Within r²SCAN+rVV10, triclinic C20H34N4O18U2 (space group P-1, no. 2) is found to have an electrons per atom (filled shells, U 5f) of 2.5, a band centre from the valence band top (filled shells, U 5f) of -2.72 eV, an electrons per atom (filled shells, C 2p) of 2.6, a band centre from the valence band top (filled shells, C 2p) of -5.69 eV, an electrons per atom (filled shells, O 2p) of 4.6 and a band centre from the valence band top (filled shells, O 2p) of -3.84 eV.
Hf2Pd2Zn3 (space group C2/m) was studied in DFT-r2SCAN, where its electrons per atom (filled shells, Hf 5d) equals 3.3, its band centre from the Fermi level (filled shells, Hf 5d) equals -2.33 eV, its electrons per atom (filled shells, Pd 4d) equals 9.3, its band centre from the Fermi level (filled shells, Pd 4d) equals -3.96 eV, its electrons per atom (filled shells, Zn 3d) equals 9.9 and its band centre from the Fermi level (filled shells, Zn 3d) equals -7.49 eV.
tetragonal SrNiCuGe2 (space group I-4m2, no. 119) was studied in DFT-r2SCAN, where its electrons per atom (filled shells, Ge 4p) equals 3.4 and its band centre from the Fermi level (filled shells, Ge 4p) equals -2.93 eV.
monoclinic Sr2Mg2As3 (space group C2/m, no. 12) was studied in r²SCAN+rVV10, where its electrons per atom (filled shells, As 4s) equals 1.8, its band centre from the valence band top (filled shells, As 4s) equals -10.34 eV, its electrons per atom (filled shells, As 4p) equals 4.8 and its band centre from the valence band top (filled shells, As 4p) equals -2.24 eV.
Within DFT-r2SCAN, Zr2ZnGa3 (space group Fmmm) is found to have an electrons per atom (filled shells, Zr 4d) of 3.3, a band centre from the Fermi level (filled shells, Zr 4d) of -2.35 eV, an electrons per atom (filled shells, Zn 3d) of 9.9, a band centre from the Fermi level (filled shells, Zn 3d) of -8.01 eV, an electrons per atom (filled shells, Ga 4s) of 1.0 and a band centre from the Fermi level (filled shells, Ga 4s) of -7.78 eV.
tetragonal Zr5NiSb9 (space group P4/n, no. 85) was studied in DFT-r2SCAN, where its electrons per atom (filled shells, Zr 4d) equals 3.2, its band centre from the Fermi level (filled shells, Zr 4d) equals -2.21 eV, its electrons per atom (filled shells, Ni 3d) equals 9.0, its band centre from the Fermi level (filled shells, Ni 3d) equals -1.75 eV, its electrons per atom (filled shells, Sb 5s) equals 1.6 and its band centre from the Fermi level (filled shells, Sb 5s) equals -9.53 eV.
triclinic InGeTaS5 (space group P-1, no. 2) was studied in DFT-r2SCAN, where its electrons per atom (filled shells, Ta 5d) equals 3.5, its electrons per atom (filled shells, S 3p) equals 4.5 and its band centre from the valence band top (filled shells, S 3p) equals -2.81 eV.
Within DFT-r2SCAN, monoclinic Sc5SeS5 (space group C2/m, no. 12) is found to have an electrons per atom (filled shells, Sc 3d) of 1.8, an electrons per atom (filled shells, Se 4p) of 4.7, a band centre from the Fermi level (filled shells, Se 4p) of -5.36 eV, an electrons per atom (filled shells, S 3p) of 4.8 and a band centre from the Fermi level (filled shells, S 3p) of -4.69 eV.
Within DFT-r2SCAN, tetragonal NdCuGa3 (space group I4mm, no. 107) is found to have an electrons per atom (filled shells, Ga 4p) of 2.2 and a band centre from the Fermi level (filled shells, Ga 4p) of -3.31 eV.
Within DFT-r2SCAN, monoclinic WMo5 (space group C2/m, no. 12) is found to have an electrons per atom (filled shells, W 5d) of 4.8, a band centre from the Fermi level (filled shells, W 5d) of -3.10 eV, an electrons per atom (filled shells, Mo 4d) of 5.2 and a band centre from the Fermi level (filled shells, Mo 4d) of -3.01 eV.
Within r²SCAN+U, orthorhombic KFeF4 (space group Pnma, no. 62) is found to have an electrons per atom (filled shells, K 3p) of 6.0, a band centre from the valence band top (filled shells, K 3p) of -9.73 eV, an electrons per atom (filled shells, Fe 3d) of 5.5, a band centre from the valence band top (filled shells, Fe 3d) of -5.14 eV, an electrons per atom (filled shells, F 2p) of 5.7 and a band centre from the valence band top (filled shells, F 2p) of -2.15 eV.
tetragonal La2NiGa4Sn2 (space group I4/mmm, no. 139) was studied in DFT-r2SCAN, where its electrons per atom (filled shells, La 5d) equals 2.4, its band centre from the Fermi level (filled shells, La 5d) equals -2.77 eV, its electrons per atom (filled shells, La 4f) equals 0.2, its band centre from the Fermi level (filled shells, La 4f) equals -1.42 eV, its electrons per atom (filled shells, Ni 3d) equals 8.9 and its band centre from the Fermi level (filled shells, Ni 3d) equals -2.16 eV.
hexagonal SrAgAs (space group P63/mmc, no. 194) was studied in DFT-r2SCAN, where its electrons per atom (filled shells, Ag 4d) equals 9.9, its band centre from the valence band top (filled shells, Ag 4d) equals -5.45 eV, its electrons per atom (filled shells, As 4s) equals 1.8, its band centre from the valence band top (filled shells, As 4s) equals -11.21 eV, its electrons per atom (filled shells, As 4p) equals 4.7 and its band centre from the valence band top (filled shells, As 4p) equals -2.76 eV.
orthorhombic UZrS3 (space group Pnma, no. 62) was studied in DFT-r2SCAN, where its electrons per atom (filled shells, U 6d) equals 2.3, its electrons per atom (filled shells, U 5f) equals 3.1, its band centre from the Fermi level (filled shells, U 5f) equals -0.81 eV, its electrons per atom (filled shells, Zr 4d) equals 2.8, its electrons per atom (filled shells, S 3p) equals 4.5 and its band centre from the Fermi level (filled shells, S 3p) equals -4.52 eV.
monoclinic Pd3Pt2In (space group P21/m, no. 11) was studied in DFT-r2SCAN, where its electrons per atom (filled shells, Pd 4d) equals 9.3, its band centre from the Fermi level (filled shells, Pd 4d) equals -2.63 eV, its electrons per atom (filled shells, Pt 5d) equals 9.0, its band centre from the Fermi level (filled shells, Pt 5d) equals -2.84 eV, its electrons per atom (filled shells, In 5s) equals 1.1 and its band centre from the Fermi level (filled shells, In 5s) equals -6.70 eV.
AlTe2 (space group C2/m) was studied in r²SCAN+rVV10, where its electrons per atom (filled shells, Al 3p) equals 1.9, its electrons per atom (filled shells, Te 5s) equals 1.8, its band centre from the valence band top (filled shells, Te 5s) equals -11.19 eV, its electrons per atom (filled shells, Te 5p) equals 4.3 and its band centre from the valence band top (filled shells, Te 5p) equals -2.88 eV.
YZr2Ir3 (space group P4/mmm) was studied in DFT-r2SCAN, where its electrons per atom (filled shells, Y 4d) equals 2.1, its band centre from the Fermi level (filled shells, Y 4d) equals -2.78 eV, its electrons per atom (filled shells, Zr 4d) equals 2.9, its band centre from the Fermi level (filled shells, Zr 4d) equals -3.62 eV, its electrons per atom (filled shells, Ir 5d) equals 8.0 and its band centre from the Fermi level (filled shells, Ir 5d) equals -3.25 eV.
hexagonal CaHgGe (space group P63mc, no. 186) was studied in DFT-r2SCAN, where its electrons per atom (filled shells, Hg 5d) equals 9.9, its band centre from the Fermi level (filled shells, Hg 5d) equals -8.36 eV, its electrons per atom (filled shells, Ge 4s) equals 1.7, its band centre from the Fermi level (filled shells, Ge 4s) equals -8.96 eV, its electrons per atom (filled shells, Ge 4p) equals 4.0 and its band centre from the Fermi level (filled shells, Ge 4p) equals -2.81 eV.
Within DFT-r2SCAN, orthorhombic BaNi5P2 (space group Immm, no. 71) is found to have an electrons per atom (filled shells, Ba 5p) of 6.0, a band centre from the Fermi level (filled shells, Ba 5p) of -13.23 eV, an electrons per atom (filled shells, Ni 3d) of 8.9, a band centre from the Fermi level (filled shells, Ni 3d) of -2.00 eV, an electrons per atom (filled shells, P 3p) of 4.0 and a band centre from the Fermi level (filled shells, P 3p) of -5.15 eV.
cubic Nb3Zn2N (space group P4132, no. 213) was studied in DFT-r2SCAN, where its electrons per atom (filled shells, Nb 4d) equals 4.3, its band centre from the Fermi level (filled shells, Nb 4d) equals -2.42 eV, its electrons per atom (filled shells, Zn 3d) equals 9.9, its band centre from the Fermi level (filled shells, Zn 3d) equals -7.31 eV, its electrons per atom (filled shells, N 2p) equals 4.0 and its band centre from the Fermi level (filled shells, N 2p) equals -5.51 eV.
Within DFT-r2SCAN, hexagonal Sc3NiRu2Ga3 (space group P-62m, no. 189) is found to have an electrons per atom (filled shells, Sc 3d) of 1.8, a band centre from the Fermi level (filled shells, Sc 3d) of -2.08 eV, an electrons per atom (filled shells, Ni 3d) of 8.9, a band centre from the Fermi level (filled shells, Ni 3d) of -1.99 eV, an electrons per atom (filled shells, Ru 4d) of 7.6 and a band centre from the Fermi level (filled shells, Ru 4d) of -2.06 eV.
Within DFT-r2SCAN, orthorhombic Ti6WAl5 (space group Cmmm, no. 65) is found to have an electrons per atom (filled shells, Ti 3d) of 3.0, a band centre from the Fermi level (filled shells, Ti 3d) of -1.57 eV, an electrons per atom (filled shells, W 5d) of 5.1, a band centre from the Fermi level (filled shells, W 5d) of -2.00 eV, an electrons per atom (filled shells, Al 3p) of 2.4 and a band centre from the Fermi level (filled shells, Al 3p) of -2.93 eV.
Within DFT-r2SCAN, Sc8AgTe3 (space group Pm) is found to have an electrons per atom (filled shells, Sc 3d) of 1.9, a band centre from the Fermi level (filled shells, Sc 3d) of -1.38 eV, an electrons per atom (filled shells, Ag 4d) of 9.7, a band centre from the Fermi level (filled shells, Ag 4d) of -5.45 eV, an electrons per atom (filled shells, Te 5s) of 1.7 and a band centre from the Fermi level (filled shells, Te 5s) of -12.66 eV.
Within DFT-r2SCAN, Zr2Ti5Co2Rh (space group P4/mbm) is found to have an electrons per atom (filled shells, Zr 4d) of 3.2, a band centre from the Fermi level (filled shells, Zr 4d) of -1.63 eV, an electrons per atom (filled shells, Ti 3d) of 2.9, a band centre from the Fermi level (filled shells, Ti 3d) of -1.80 eV, an electrons per atom (filled shells, Co 3d) of 7.9 and a band centre from the Fermi level (filled shells, Co 3d) of -2.29 eV.